Calculated properties

r²SCAN+rVV10 predicts that Fr2CuVS4 in Fddd has an energy given off on taking up O2 of 4.46 eV per molecule.
DFT-r2SCAN predicts that Dy3Au4Si4 in Immm (remark: the crystal is unstable) has an energy given off on taking up O2 of 9.81 eV per molecule.
r²SCAN+D4 predicts that IrAsTe in Pmn21 (remark: the crystal is unstable) has an energy given off on taking up O2 of 3.01 eV per molecule.
r²SCAN+rVV10 gives Tl2HgGeS4 in I-42m an energy given off on taking up O2 of 4.21 eV per molecule and a mass that the first step takes up as O2 of 11.8 %.
DFT-r2SCAN gives Cu2AsP3 in P-1 (remark: the crystal is unstable) an energy given off on taking up O2 of 5.83 eV per molecule.
DFT-r2SCAN predicts that Ho2NiPt6 in R-3m (remark: the crystal is unstable) has an energy given off on taking up O2 of 10.87 eV per molecule.
r²SCAN+rVV10 predicts that RbK2Au3Sb2 in R-3m has an energy given off on taking up O2 of 5.40 eV per molecule and a mass that the first step takes up as O2 of 4.0 %.
DFT-r2SCAN gives Heusler ErPd2Sn an energy given off on taking up O2 of 10.41 eV per molecule and a mass that the first step takes up as O2 of 4.3 %.
DFT-r2SCAN gives alpha-WP2 (remark: the crystal is unstable) an energy given off on taking up O2 of 6.05 eV per molecule.
DFT-r2SCAN gives RbGa3S5 in P21 (remark: the crystal is unstable) an energy given off on taking up O2 of 4.25 eV per molecule.
r²SCAN+rVV10 gives K2NaInP2 in Ibam an energy given off on taking up O2 of 8.32 eV per molecule and a mass that the first step takes up as O2 of 13.2 %.
r²SCAN+rVV10 predicts that TlRhSn2S6 in P-31m has an energy given off on taking up O2 of 4.20 eV per molecule and a mass that the first step takes up as O2 of 6.5 %.
r²SCAN+rVV10 predicts that CsInSn2S6 in P-31m has an energy given off on taking up O2 of 4.27 eV per molecule and a mass that the first step takes up as O2 of 12.6 %.
DFT-r2SCAN gives Bi2SnS5 in Pbam (remark: the crystal is unstable) an energy given off on taking up O2 of 4.67 eV per molecule.
r²SCAN+rVV10 gives As2Se6S6 in R32 (remark: the crystal is unstable) an energy given off on taking up O2 of 4.87 eV per molecule.
DFT-r2SCAN gives NaMgBi in Pnma an energy given off on taking up O2 of 10.23 eV per molecule and a mass that the first step takes up as O2 of 6.2 %.
r²SCAN+rVV10 predicts that Tl3AsS3 in R3m has an energy given off on taking up O2 of 4.20 eV per molecule and a mass that the first step takes up as O2 of 8.2 %.
r²SCAN+rVV10 predicts that Te3S9 in R3 (remark: the crystal is unstable) has an energy given off on taking up O2 of 3.77 eV per molecule.
DFT-r2SCAN gives Li4TeO5 in P-1 an energy given off on taking up O2 of 0.00 eV per molecule, an energy given off on taking up CO2 of 0.94 eV per molecule, a mass that the first step takes up as O2 of 0.0 % and a mass that the first step takes up as CO2 of 18.7 %.
r²SCAN+rVV10 predicts that Pb2S3 in Pnma (remark: the crystal is unstable) has an energy given off on taking up O2 of 4.49 eV per molecule.
DFT-r2SCAN gives GdPtBi in F-43m an energy given off on taking up O2 of 8.74 eV per molecule and a mass that the first step takes up as O2 of 3.6 %.
r²SCAN+rVV10 predicts that Se2S10 in Pnnm (remark: the crystal is unstable) has an energy given off on taking up O2 of 3.23 eV per molecule.
r²SCAN+rVV10 predicts that SbAsS3 in Pnn2 (remark: the crystal is unstable) has an energy given off on taking up O2 of 4.01 eV per molecule.
DFT-r2SCAN gives Hg2SnS4 in I-4 (remark: the crystal is unstable) an energy given off on taking up O2 of 4.43 eV per molecule.
DFT-r2SCAN gives ZnGeN2 in I-42d an energy given off on taking up O2 of 5.03 eV per molecule and a mass that the first step takes up as O2 of 28.9 %.
DFT-r2SCAN predicts that As8P8Te4 in P-1 (remark: the crystal is unstable) has an energy given off on taking up O2 of 5.97 eV per molecule.
DFT-r2SCAN gives CuNI in Pnnm (remark: the crystal is unstable) an energy given off on taking up O2 of 3.22 eV per molecule.
DFT-r2SCAN gives MgNiSi in Pnma an energy given off on taking up O2 of 11.21 eV per molecule and a mass that the first step takes up as O2 of 14.4 %.
r²SCAN+rVV10 predicts that HgZnS2 in I-42d (remark: the crystal is unstable) has an energy given off on taking up O2 of 3.92 eV per molecule.
DFT-r2SCAN gives CsCuSe4 in P-1 (remark: the crystal is unstable) an energy given off on taking up O2 of 2.83 eV per molecule.
r²SCAN+rVV10 gives Cs2PtSe4 in C2/m (remark: the crystal is unstable) an energy given off on taking up O2 of 3.71 eV per molecule.
DFT-r2SCAN predicts that Li3VS4 in I-42m (remark: the crystal is unstable) has an energy given off on taking up O2 of 5.24 eV per molecule.